{"formula": "a free-standing (0001) film of 7 cation layers cut from wurtzite (P63mc) ZnO", "case": "2×2 cell, with 2 × (OH⁻ added on the positive face and H⁺ added on the negative face), doped with 1 Mg for Zn per 36 Å² cell, dopants in the outermost cation layer at the polarization's positive face", "xc": "r2SCAN on r2SCAN+rVV10 geometries", "remark": "not checked against measurements; sensitive to the arrangement of H", "ΔE_vac(doped) − ΔE_vac(undoped) with ΔE_vac taken as positive minus negative polar face [eV]": -0.11}
{"formula": "free-standing (111) slab of polar orthorhombic (Pca21) Hf0.5Zr0.5O2 with 6 cation layers", "case": "polar axis c, Hf and Zr in alternate planes, with 1 × (OH⁻ added on the positive face and H⁺ added on the negative face), doped with 2 La for Hf and 1 O vacancy per 45 Å² cell, dopants in the outermost cation layer at the polarization's positive face", "xc": "PBEsol on r2SCAN+rVV10 geometries", "remark": "not checked against measurements; sensitive to the arrangement of H", "ΔE_vac(doped) − ΔE_vac(undoped) with ΔE_vac taken as positive minus negative polar face [eV]": -1.26}
{"formula": "t-ZrO2 (101) slab in vacuum (P42/nmc, 6 cation layers)", "case": "indexed on a 3.6 × 3.6 × 5.2 Å cell, with 2 H2O taken up on each face, doped with 2 Gd for Zr and 1 O vacancy per 45 Å² cell, dopants in the outermost cation layer", "xc": "r2SCAN+rVV10", "remark": "not checked against measurements; sensitive to the arrangement of H", "ΔE_vac(doped) − ΔE_vac(undoped) with ΔE_vac taken as dopant-side face minus far face [eV]": -1.23}
{"formula": "a free-standing (101) film of 6 cation layers cut from tetragonal (P42/nmc) Hf0.5Zr0.5O2", "case": "indexed on a 3.6 × 3.6 × 5.2 Å cell, Hf and Zr in alternate planes, with 2 H2O taken up on each face, doped with 1 Si for Hf per 45 Å² cell, dopants in the outermost cation layer at the face with the higher vacuum level before doping", "xc": "LDA on r2SCAN+rVV10 geometries", "remark": "not checked against measurements; sensitive to the arrangement of H", "change in vacuum level difference upon doping (initially higher-E_vac face minus initially lower-E_vac face) [eV]": -0.21}
{"formula": "freestanding Hf0.5Zr0.5O2 membrane with (001) faces and 6 cation layers, derived from the monoclinic P21/c polymorph", "case": "Hf and Zr in alternate planes, 2×1 cell, bare, doped with 1 Ca for Hf and 1 O vacancy per 53 Å² cell, dopants in the middle layers", "xc": "r2SCAN on r2SCAN+rVV10 geometries", "remark": "not checked against measurements; its sign can depend on which middle layer the dopants took", "change in vacuum level difference upon doping (initially higher-E_vac face minus initially lower-E_vac face) [eV]": 0.36}
{"formula": "freestanding Hf0.5Zr0.5O2 membrane with (001) faces and 6 cation layers, derived from the monoclinic P21/c polymorph", "case": "Hf and Zr in alternate planes, 2×1 cell, bare, doped with 2 N for O and 1 O vacancy per 53 Å² cell, dopants in the middle layers", "xc": "r2SCAN on r2SCAN+rVV10 geometries", "remark": "not checked against measurements; the doped film is only metastable; its sign can depend on which middle layer the dopants took", "change in vacuum level difference upon doping (initially higher-E_vac face minus initially lower-E_vac face) [eV]": 0.31}
{"formula": "free-standing (001) slab of polar orthorhombic (Pca21) Hf0.5Zr0.5O2 with 6 cation layers", "case": "polar axis c, Hf and Zr in alternate planes, 1×2 cell, with 2 × (OH⁻ added on the positive face and H⁺ added on the negative face), doped with 2 Nd for Hf and 1 O vacancy per 53 Å² cell, dopants in the middle layers", "xc": "PBEsol on r2SCAN+rVV10 geometries", "remark": "not checked against measurements; the doped film is only metastable; includes a rearrangement of a face; sensitive to the arrangement of H; its sign can depend on which middle layer the dopants took", "ΔE_vac(doped) − ΔE_vac(undoped) with ΔE_vac taken as positive minus negative polar face [eV]": -1.11}
{"formula": "a free-standing (0001) film of 7 cation layers cut from wurtzite (P63mc) AlN", "case": "2×2 cell, with 3 × (OH⁻ added on the positive face and H⁺ added on the negative face), doped with 1 Y for Al per 33 Å² cell, dopants in the middle layers", "xc": "LDA on r2SCAN+rVV10 geometries", "remark": "not checked against measurements; sensitive to the arrangement of H; its sign can depend on which middle layer the dopants took", "ΔE_vac(doped) − ΔE_vac(undoped) with ΔE_vac taken as positive minus negative polar face [eV]": -0.17}